Computed values

| compound | space group | system | functional | remark | result | measured |
|---|---|---|---|---|---|---|
| Sr6Te2S3Se | C2 | - | DFT (PBEsol) | - | direction-averaged optical dielectric constant 5.473; directionally averaged long-wavelength refractive index 2.340 | - |
| CeRbS2 | R-3m | uniaxial strain ∥ [1-100]: +1.2% | r2SCAN meta-GGA | - | maximum local spin moment 0.999 Bohr magnetons; energy difference ΔE with respect to the unstrained lattice 0.869 meV/atom; tension-positive uniaxial stress 0.774 GPa | - |
| Al2MgSr | R3m | - | r2SCAN+D3(BJ) | - | DOS near EF (about ±0.2 eV) 0.601 states/eV per atom; mean Fermi speed 4.854 10⁵ m/s | - |
| InCu2BTe4 | I-4 | - | DFT (PBEsol) | - | ΔHf 0.0 eV/atom | - |
| YLa2Mg | P4mm | +1.6% equibiaxial strain in (001), other strain components zero | DFT (PBEsol) | without LO-TO splitting | top zone-centre optical mode 196 cm-1 | - |
| Cd2Li2Cs2Te3Se | C2 | - | HSE06 hybrid DFT | - | computed Eg^dir 2.375 eV | - |
| PbNb2C | P63/mmc | in the unit cell of Nb2GaC | DFT (PBEsol) | without LO-TO splitting | top zone-centre optical mode 740 cm-1 | - |
| WTi2Si2 | P4/mbm | - | DFT (PBEsol) | - | elastic stiffness coefficient c33 252.1 GPa; elastic stiffness coefficient c44 145.2 GPa; ν (Hill average) 0.231; longitudinal wave velocity of the polycrystalline aggregate 6.835 km/s; polycrystalline shear wave velocity 4.040 km/s; elastic-constant Debye temperature TD 547.5 K | - |
| AlInO3 | R3m | P = 6 GPa | MN12-SX | - | computed Eg^dir 3.872 eV | - |
| KNaCu2Br4 | I222 | - | r2SCAN meta-GGA | - | me* 0.63 m_e | - |
| zinc-blende aluminium phosphide | F-43m | -1.6% (111) biaxial strain | HSE06 hybrid DFT | - | computed band-gap energy 2.2 eV | unstrained AlP (zincblende, F-43m): band gap = 2.4 eV (indirect) |
| Rh2TiHfBa2Sb4 | C222 | - | HISS+SOC | - | computed band-gap energy 0.0 eV | - |
| Cd2SeTe | Pmmn | - | HSE06 hybrid DFT | - | ΔHf -0.5 eV/atom | - |
| VTiO3 | R3c | - | DFT (PBEsol) | not the ground state | magnetic moment 0.3 μB/atom | - |
| Ga2AlW6C3 | Cm | - | optB86b-vdW | doubtful: it includes the strain energy of another functional's geometry | W2GaC–W2AlC mixing energy (R3m endmembers as reference) 2.732 meV/atom | - |
| BiTlMg | F-43m | - | HSEsol | - | cell volume per atom 29 A^3/atom | - |
| Hg3Cd2S3Se2 | Imm2 | - | r2SCAN+D3(BJ) | - | computed Eg^dir 0.243 eV | - |
| BaPd2Zn | R-3m | - | r2SCAN+rVV10 | - | cell volume per atom 23 A^3/atom | - |
| NaLiSrSiO4 | I-4 | - | DFT-LDA | - | polycrystalline shear wave velocity 3.662 km/s; elastic-constant Debye temperature TD 539.5 K | - |
| Al4PAs3 | P-4m2 | - | r2SCAN meta-GGA | - | elastic stiffness coefficient c13 58.68 GPa; elastic stiffness coefficient c33 122.1 GPa; elastic stiffness coefficient c44 60.51 GPa; ν (Hill average) 0.255; empirical-model Hv 7.076 GPa; longitudinal wave velocity of the polycrystalline aggregate 6.479 km/s | - |
| PbSn2Te3 | P6322 | - | HSE06 hybrid DFT | doubtful: the cell and its end members may not have kept one structure | PbTe–SnTe mixing energy (P63/mmc endmembers as reference) 3.992 meV/atom | - |
| Pt3Mo | R-3m | - | HSE06 hybrid DFT | without LO-TO splitting | top zone-centre optical mode 248 cm-1 | - |
| half-Heusler BiNiLu | F-43m | - | DFT (PBEsol) | - | longitudinal wave velocity of the polycrystalline aggregate 3.814 km/s; polycrystalline shear wave velocity 2.197 km/s; elastic-constant Debye temperature TD 263.5 K | - |
| HgZn4S5 | R3m | - | r2SCAN meta-GGA | without LO-TO splitting | top zone-centre optical mode 340 cm-1 | - |